HSE06 hybrid DFT gives a near-interface Si dangling bond with three O neighbours in SiO2/Si(001) (model 2) (2.6 Å into the amorphous SiO2 from interface 1, total charge 0, reaction: Si• + NH3 → Si-NH2 + H) (remark: one path at one site in one model; the released atom ends up bonded, not free; an end point may not be fully relaxed; a higher saddle may be missing; more than one step, with one saddle converged; not checked against measurements) a saddle-point energy relative to the neutral dangling bond and NH3 at infinite separation of 0.99 eV.